Simulation summary

Within scalar-relativistic ωB97M-V, the Sn–Ta pair (neutral atoms, isolated) (lowest-energy spin-unrestricted solution found) (remark: unlike r2SCAN's) is found to have a number of excess majority-spin electrons at a distance of 0.4 Å of 1 and a number of excess majority-spin electrons at a distance of 1.6 Å of 1.

Within scalar-relativistic PBE0, the Sc–Hf pair (neutral atoms, isolated) (lowest-energy spin-unrestricted solution found) (remark: unlike r2SCAN's) is found to have a number of excess majority-spin electrons at a distance of 0.8 Å of 1.

the Al–Cs pair (neutral atoms, isolated) (lowest-energy spin-unrestricted solution found) was studied in scalar-relativistic r²SCAN, where its number of excess majority-spin electrons at a distance of 2 Å equals 2, its number of excess majority-spin electrons at a distance of 2.2 Å equals 2, its number of excess majority-spin electrons at a distance of 2.4 Å equals 2, its number of excess majority-spin electrons at a distance of 2.6 Å equals 2 and its number of excess majority-spin electrons at a distance of 2.8 Å equals 2.

Within scalar-relativistic r²SCAN, the Sr–I pair (neutral atoms, isolated) (lowest-energy spin-unrestricted solution found) is found to have a number of excess majority-spin electrons at a distance of 1.4 Å of 3, a number of excess majority-spin electrons at a distance of 1.6 Å of 1, a number of excess majority-spin electrons at a distance of 1.8 Å of 1, a number of excess majority-spin electrons at a distance of 2 Å of 1, a number of excess majority-spin electrons at a distance of 2.2 Å of 1 and a number of excess majority-spin electrons at a distance of 2.4 Å of 1.